First-principles data

crystal; symmetry; system; functional; calculated band gap [eV]
Mg2PbI6; C2/m; -; rVV10; 2.46
CrRh; P4/mmm; -; r2SCAN+SOC; 0.00
ZrAuCuAl; F-43m; -; HSE06; 0.00
ordered Sn0.0625Ge0.75Si0.1875; P3m1; ε_biax = +3% in the (0001) plane, all other strains zero; r2SCAN+SOC; 0.00